[MACE-MPA-0 (machine-learned potential)] TaNb₃S₈ [P2/m, no. 10], (001) plane strained biaxially by +0.75% (remark: doubtful: it relaxed to a cell whose proportions differ from the given one's by over 8%): volume = 20.5 Å³ per atom
[LAK] BaPbOS [R3m, no. 160], under uniaxial strain of +2% in the [0001] direction: calculated smallest direct gap = 2.622 eV